r2SCAN+U predicts that Pb3Fe2(PO4)4 (P21/c, No. 14) has an elastic constant (C44) of 32.0 GPa, an elastic constant (C55) of 33.4 GPa, an elastic constant (C66) of 66.7 GPa, an elastic constant (C15) of 8.9 GPa, an elastic constant (C25) of -3.7 GPa and an elastic constant (C35) of 5.4 GPa.
HSE06 predicts that Cr4GaAl (P4/mmm, No. 123) has a theoretical band gap of 0.00 eV.
r2SCAN+U predicts that Ni2MnPtO8 (P2/m, No. 10) has a mean Bader basin volume (Ni) of 7.3 Å³, a mean Bader basin volume (Mn) of 6.7 Å³, a mean Bader basin volume (Pt) of 11.4 Å³ and a mean Bader basin volume (O) of 10.3 Å³.
r2SCAN predicts that YNi5Sn2 (Immm) has a resistivity times mean free path along worst axis of 14.4 ×10⁻¹⁶ Ω m².
r2SCAN gives RuIr6Ga (P4/mmm) a quadrupole coupling size (Ga) of 1.03 MHz and a highest NQR line (Ga) of 0.516 MHz.
r2SCAN predicts that SrAg2Al5 (Immm, No. 71) (remark: metallic, and in good metals electrons carry most of the heat) has an electronic thermal conductivity by Wiedemann Franz at 300 K of 55 W/(m K), a bulk over shear modulus of 1.66, a longitudinal sound speed of 5.47 km/s, a transverse sound speed of 3.16 km/s, a mean sound speed of 3.51 km/s, a Debye temperature of 386 K and a minimum lattice thermal conductivity of 0.90 W/(m K).
r2SCAN+rVV10 predicts that Ac2Rh (R-3m, No. 166) has an interband ε2 (3 eV) of 13 and an interband ε2 (5 eV) of 3.8.
r2SCAN predicts that Ti8Sn4ON3 (P-3m1, No. 164) has an interband ε2 (3 eV) of 11 and an interband ε2 (5 eV) of 9.5.
r2SCAN gives Gd2B3C2 (Cmmm, No. 65) a magnetic moment of 0.00 μB per atom.
r2SCAN gives Sc3CO2 (Immm, No. 71) a states at the Fermi level per eV per atom of its element (Sc 3d) of 0.39, a states at the Fermi level per eV per atom of its element (C 2p) of 0.063 and a states at the Fermi level per eV per atom of its element (O 2p) of 0.038.
r2SCAN+U predicts that Zn2NiTa2O8 (C2/c, No. 15) has an electron mass (along c) of 1.9 m_e, an electron mass (along b) of 3.4 m_e and an electron mass (along a) of 12 m_e.
r2SCAN gives PtAu2Ga6 (Immm) a colour CIELAB (L*) of 80, a colour CIELAB (a*) of 11, a colour CIELAB (b*) of -1 and a colour CIELAB (C*) of 11.